With RPBE, we obtain for a normally bonded Si-Si pair near the interface between SiO2 and the (001) face of Si0.75Ge0.25 constrained to the Si in-plane lattice parameter (1.6 Å into the Si0.75Ge0.25 from interface 1, total charge 0, reaction: Si-Si + HCl → Si-Cl + H-Si) (remark: one path at one site in one model; more than one step, with one saddle converged; not checked against measurements) a transition-state energy relative to the isolated neutral site and gas-phase HCl of 2.67 eV.
With r²SCAN, we obtain for H interstitial in amorphous In-Ga-Zn-O (In:Ga:Zn = 3:1:1) (site-averaged, O coordination: 1 In + 2 Ga + 1 Zn) (remark: a learned potential made the glass; not checked against measurements) an energy relative to the mean O site, charge state +1 of 0.21 eV.
With rev-vdW-DF2, we obtain for CHCHCCH2O adsorbed on the Ru(10-15) surface (remark: this method missed its lab check) a formation energy referenced to gas-phase CH4, H2O and H2 of 2.90 eV.
Calculations on CH3CH(CH2)NC(CH3)NCH(CH3)CH3* → CH3CH(CH3)NC(CH3)N* + CH3CHCH2* on Al/Ni-terminated NiAl(110) with RPBE//rev-vdW-DF2 yield an activation energy (E_a) relative to the adsorbed reactant state of 0.94 eV.
Calculations on the gas-phase dissociation C2H → CH + C (parent molecule: ethynyl radical) with B2GP-PLYP-D3(BJ)//ωB97X-D3(BJ) (remark: not checked against measurements) yield a BDE at 0 K of 7.49 eV.
Calculations on an inhibitor layer of benzotriazole (bound by benzotriazole → C6H4N3* + ½ H2) on bare Cu(111) (1.48 nm² cell) with rev-vdW-DF2//r2SCAN+rVV10 (remark: r2SCAN+rVV10 missed its lab check on layers' densities and losses) yield a reaction energy per molecule for raising the grafting density from 0 to 0.7 nm⁻² of -0.71 eV, a reaction energy per molecule for raising the grafting density from 0.7 to 1.3 nm⁻² of -0.90 eV, a reaction energy per molecule for raising the grafting density from 1.3 to 2 nm⁻² of -0.98 eV, a reaction energy per molecule for raising the grafting density from 2 to 2.7 nm⁻² of -0.92 eV, a reaction energy per molecule for raising the grafting density from 2.7 to 3.4 nm⁻² of -1.03 eV and a reaction energy per molecule for raising the grafting density from 3.4 to 4 nm⁻² of -1.15 eV.
Calculations on tricarbonyl(trimethylenemethane)ruthenium adsorbed on a full inhibitor layer of acetylacetone (enol) (bound by Hacac + OH* → C5H7O2* + H2O; 3.1 per nm²), less one molecule per cell, on a-Ta2O5 slab with 4.7 surface OH per nm² (lateral cell area: 1.27 nm²) with transition-state theory on ωB97M-V//r2SCAN+rVV10 (remark: not checked against measurements; one patch of a glass that a learned potential made; the slab has a lower form; with estimated vibrations) yield an Arrhenius activation energy of molecular desorption at 250 °C of 0.77 eV, a log10 of the molecular desorption rate constant in s⁻¹ at 150 °C of 8.4, a log10 of the molecular desorption rate constant in s⁻¹ at 250 °C of 10.2 and a log10 of the molecular desorption rate constant in s⁻¹ at 350 °C of 11.3.
With PBE0-D3(BJ)//ωB97X-D3(BJ), we obtain for the gas-phase ion-pair formation e⁻ + Ti(OEt) → Ti⁺ + OEt⁻ + e⁻ (remark: not checked against measurements; a ground state's spin is unsure) a thermodynamic threshold energy at 0 K of 9.05 eV.